1. isolated neutral Ag–Pb atom pair, lowest electronic state found, relative to the separated-atom limit: scalar-relativistic CCSD(T) (remark: not checked against measurements; lacks spin-orbit coupling, which matters here) interaction potential at an internuclear distance of 1.2 Å 141.1 eV, interaction potential at an internuclear distance of 1.3 Å 91.41 eV, interaction potential at an internuclear distance of 1.4 Å 58.83 eV, interaction potential at an internuclear distance of 1.5 Å 37.74 eV, interaction potential at an internuclear distance of 1.6 Å 24.05 eV, interaction potential at an internuclear distance of 1.8 Å 9.008 eV
2. Ni(CH2CHCH2)2 adsorption on Ni-terminated δ-Ni2Si(100), axes ordered b < a < c: optB88-vdW//rev-vdW-DF2 (remark: the same calculation in rev-vdW-DF2 missed its lab check) adsorption energy (negative values indicate binding) -2.72 eV, formation energy relative to Ni(s), CH4(g) and H2(g) 4.55 eV
3. nitrogen substituted on the oxygen site at the 180° domain wall on (100) in ferroelectric Pca2_1 ZrO2, 3-coordinate O site, defect at (0.25, 0.75, 0.25) of the nonpolar prototype cell, charge state -1, one per 51 Å² of a wall that preserves the tetragonal pattern and polar-layer registry: PBEsol on r²SCAN+rVV10 geometries (remark: not checked against measurements; uncorrected for its images' field, which can attract the wall) magnitude of ΔE between the domains on either side of the wall 0.003 eV
4. isolated neutral B–Ti atom pair, lowest-lying state found, classical elastic scattering, repulsive part of the interaction, Ti initially at rest, vs. B lab kinetic energy: scalar-relativistic r²SCAN (remark: not checked against measurements) nuclear stopping cross-section εn at an incident energy of 123 eV 67.7 eV Å², nuclear stopping cross-section εn at an incident energy of 368 eV 112 eV Å², nuclear stopping cross-section εn at an incident energy of 1226 eV 154 eV Å², nuclear stopping cross-section εn at an incident energy of 3678 eV 180 eV Å²